Calculated properties

- TbDyC4 (#12): r²SCAN (remark: 4f moments left out) total magnetic moment per atom 0.00 μ_B/atom
- Y12Si5S28 (#1): r²SCAN ρ 3.67 g cm⁻³, energy relative to the most stable decomposition products 14 meV per atom, crystal binding energy relative to isolated atoms 5.30 eV atom⁻¹ [experimental value: Y6Si2.5S14 (alloy, hexagonal, P63): density 3.749 g/cm³ (173 K, X-ray density)]
- Hf3SiC2 (P63/mmc), (10-10) surface: r²SCAN work function φ 3.37 eV
- FeTiO3 (P-1): r2SCAN+U+rVV10 total magnetic moment per atom 0.00 μ_B/atom
- BaNdGaO4 (P212121): HSE heat of formation -2.79 eV atom⁻¹
- Ca3Al2O6 (#139): r2SCAN+rVV10 (remark: or more) highest hole effective mass in any crystal direction 50 m_0
- Zn2GaO2N (#36), (130) slab: r²SCAN E_surf 1.37 J/m^2
- Li4Co3Ti3O7(TeO6)(TeO3) (#8): r2SCAN+U bulk elastic modulus 107 GPa
- cubic double perovskite Sr2AlTaO6, (210) slab: r²SCAN E_surf 1.58 J/m^2
- LaPd5Si3 (#63): r²SCAN total magnetic moment per atom 0.00 μ_B/atom
- ZrTi15S32 (R-3m): r2SCANh heat of formation -1.54 eV atom⁻¹
- ZnInAsTe (#160): r2SCANh computed minimum direct band gap 1.08 eV, computed Eg (with SOC) 0.88 eV, ρ 5.59 g cm⁻³, energy relative to the most stable decomposition products 12 meV per atom
- AuGa (P21/m): r²SCAN bulk elastic modulus 99 GPa
- rock-salt TiN (#225), (100) slab: RPBE RPBE adsorption energy of H 0.40 eV, RPBE adsorption energy of N 1.32 eV, RPBE adsorption energy difference E_ads(H) − E_ads(N) -0.92 eV
- Ba2VS4 (#11): r²SCAN shear modulus of elasticity 15 GPa, modulus of elasticity 39 GPa
- NiSnO3 (#148), (10-17) slab: r²SCAN E_surf 1.16 J/m^2
- Ba24Si7O36(AsO4) (#119): r2SCAN0 computed energy band gap 2.66 eV
- Sr3Bi2O (#55), (110) slab: r²SCAN E_surf 0.54 J/m^2
- VCrC2 (P4/mmm): GGA-PBEsol bulk elastic modulus 315 GPa
- Ti4InN (C2/m): r²SCAN volume 15.4 Å³ per atom
- Sc5SbTe4 (#166), (01-15) slab: r²SCAN E_surf 0.76 J/m^2
- ordered RhIn0.5Ga0.5 (#123), (103) slab: r²SCAN work function φ 4.57 eV
- L21 AgAuZn2: r²SCAN total magnetic moment per atom 0.00 μ_B/atom
- Li4Sn3S8 (#166): r²SCAN ρ 3.49 g cm⁻³, energy relative to the most stable decomposition products 13 meV per atom, crystal binding energy relative to isolated atoms 3.58 eV atom⁻¹
- YScAl (#63), (061) slab: r²SCAN E_surf 1.35 J/m^2
- Sr2AuSb (#225): r²SCAN ΔE for the lowest-energy site swap of two unlike atoms 1.44 eV
- Zr2CoNi (#225), (210) slab: r²SCAN E_surf 2.07 J/m^2
- Cu2CdSnTe3S (#8), (001) slab: r2SCAN+rVV10 E_surf 0.42 J/m^2
- SrFeSbO5 (#15): r²SCAN heat of formation -2.12 eV atom⁻¹
- olivine MgMnGeO4: HSE total magnetic moment per atom 0.00 μ_B/atom
- ZrO2 (Pca21), (100) surface: r2SCAN+rVV10 (remark: perhaps lowered by a distortion) E_surf 1.70 J/m^2 [experimental value: ZrO2 (amorphous): mean surface energy 0.7 J/m² (surface enthalpy, derived from calorimetric data)]
- ZnRuO4 (Cmmm): r2SCAN, with faces that a learned potential relaxed and DFT didn't E_f (5 nm NP, from slabs relaxed by MLIP, not DFT) -1.017 eV atom⁻¹